crystal & symmetry & case & theory & result \\
\hline
NbW2Mo & Immm & - & rev-vdW-DF2 & density of states within about 0.4 eV of the Fermi level 0.473 states/eV per atom \\
ordered MnAs$_{0.5}$Sb$_{0.5}$ & P-6m2, #187 & - & PBEsol & density of states within about 0.4 eV of the Fermi level 0.754 states/eV per atom; spin polarisation near the Fermi level -30.67 %; largest spin moment on one atom 2.768 μB \\
Zr$_{6}$C$_{5}$O & C2/m, #12 & boron substituting for carbon (site 1 of 3), 1 in 20 & HSE06 & density of states within about 0.4 eV of the Fermi level 0.168 states/eV per atom \\
Cu3Al & Immm & - & LDA & density of states within about 0.4 eV of the Fermi level 0.266 states/eV per atom \\